DFT results

r²SCAN with semicore states gives an O atom (bonded to 2 In and 2 Zn at 1.99 to 2.13 Å) in low-density a-InGaZnO₄ (ρ = 5.53 g/cm³) (quenched structure 1, no defects) (remark: such values missed their lab check; a learned potential made the glass) a ¹⁷O quadrupolar coupling constant C_Q of 2.41 MHz.
HSE06 on r²SCAN geometries predicts that an O atom (bonded to 2 In and 2 Zn; 3.97 Å from the defect) at interstitial H (charge +1; as a hydroxyl; nearest metals Zn at 2.2 Å, Zn at 2.5 Å, In at 2.6 Å, In at 2.8 Å and In at 2.8 Å) in amorphous In-Ga-Zn oxide (In:Ga:Zn = 1:1:2) (remark: such values missed their lab check; a learned potential made the glass; the sign means little, as η is near 1) has a ¹⁷O quadrupolar coupling constant C_Q of 1.46 MHz.
HSE06 on r²SCAN geometries predicts that an O atom (bonded to 1 In, 1 Ga and 1 Zn; 2.28 Å from the defect) at interstitial H (charge -1; as a hydroxyl; nearest metals Ga at 2.5 Å, Ga at 2.6 Å, In at 2.8 Å, Ga at 3.1 Å and Ga at 3.1 Å) in amorphous In-Ga-Zn-O (In:Ga:Zn = 2:1:1) (remark: such values missed their lab check; a learned potential made the glass; it may ionize in a larger cell; metals trap two of the electrons, and in HSE06 such forms are almost never as stable as charge +1; includes a lasting rearrangement of the glass) has a ¹⁷O quadrupolar coupling constant C_Q of 5.40 MHz.
HSE06 on r²SCAN geometries predicts that an O atom (bonded to 2 In and 1 Ga; 2.86 Å from the defect) at an O vacancy holding two H (charge 0; as two H on metals; the missing O was bonded to 1 In and 2 Ga; nearest metals Ga at 1.9 Å, Ga at 2.0 Å, In at 2.2 Å, In at 3.2 Å and Ga at 3.2 Å) in amorphous indium-gallium oxide (1:1 In:Ga) (remark: such values missed their lab check; a learned potential made the glass) has a ¹⁷O quadrupolar coupling constant C_Q of 5.40 MHz.
r²SCAN gives an O atom (bonded to 2 In and 1 Zn; 2.73 Å from the defect) at an O vacancy holding one H (charge +1; as H on metal; the missing O was bonded to 2 In and 2 Zn; nearest metals Zn at 2.0 Å, In at 2.1 Å, In at 2.4 Å, Zn at 2.6 Å and Zn at 3.1 Å) in amorphous In-Ga-Zn oxide (In:Ga:Zn = 3:1:1) (remark: such values missed their lab check; a learned potential made the glass) a ¹⁷O quadrupolar coupling constant C_Q of -3.11 MHz and an asymmetry ηQ of the quadrupole coupling tensor of 0.76.
HSE06 on r²SCAN geometries gives an O atom (bonded to 2 In and 1 Ga; 2.90 Å from the defect) at interstitial H (charge -1; as H on metal; nearest metals Ga at 1.5 Å, Ga at 2.5 Å, In at 2.6 Å, In at 3.0 Å and In at 3.1 Å) in amorphous In-Ga-Zn oxide (In:Ga:Zn = 2:2:1) (remark: such values missed their lab check; a learned potential made the glass; usually not the lowest form at this charge; includes a lasting rearrangement of the glass) a ¹⁷O quadrupolar coupling constant C_Q of 5.37 MHz.
r²SCAN predicts that an O atom (bonded to 1 Ga and 3 Zn at 1.90 to 2.02 Å) in amorphous In-Ga-Zn-O (In:Ga:Zn = 1:3:2) (quenched structure 3, no defects) (remark: such values missed their lab check; a learned potential made the glass) has a ¹⁷O quadrupolar coupling constant C_Q of 3.00 MHz and an asymmetry ηQ of the quadrupole coupling tensor of 0.89.
LAK on r²SCAN geometries predicts that an O atom (bonded to 3 In and 1 Zn; 3.07 Å from the defect) at interstitial H (charge -1; as H on metal; nearest metals In at 1.9 Å, In at 1.9 Å, In at 3.1 Å, Zn at 3.1 Å and Zn at 3.2 Å) in amorphous indium-zinc oxide (1:2 In:Zn) (remark: such values missed their lab check; a learned potential made the glass; usually not the lowest form at this charge) has a ¹⁷O quadrupolar coupling constant C_Q of 1.63 MHz.